Calculated properties

Sn2AsP (space group R3m) by HSE → theoretical minimum direct energy gap 0.72 eV, ρ 4.81 g/cm^3, energy relative to the most stable decomposition products 54 meV per atom